First-principles data

DFT (r2SCAN) run on Hf-doped layered hexagonal Zn₀.₆₇Mg₀.₃₃O with charge-compensating cation vacancies (Hf on 4.17%, vacancies on 4.17% of cation sites), layers held flat, stress-free, one quasi-random Zn28Mg16Hf2O48 cell (remark: not checked against measurements) finished: lattice constant a = 3.456 Å, lattice constant c = 4.384 Å
DFT-PBEsol run on rock salt ZnO with Ge on 2.08% of the cation sites and compensating vacancies on 2.08% of the cation sites, stress-free, one quasi-random Zn46GeO48 cell (remark: not checked against measurements) finished: lattice constant a = 4.262 Å
DFT (LDA) run on (K, Ta) co-doped Ruddlesden-Popper Sr₅Ti₄O₁₃ (1 K on Sr sites and 1 Ta on Ti sites per 2 formula units), lowest arrangement found, stress-free, space group C2, the ideal Ruddlesden-Popper cell's axes a ≤ b (remark: not checked against measurements) finished: lattice constant a = 3.848 Å, lattice constant b = 3.849 Å, lattice constant c = 35.943 Å, volume per formula unit = 266.19 Å³, mean bond angle at the anions that join octahedra = 170.8 degrees
RPBE run on NbAl3 (I4/mmm), D022 structure, under a constant hydrostatic pressure of 4 GPa finished: lattice constant a = 3.836 Å, lattice constant c = 8.584 Å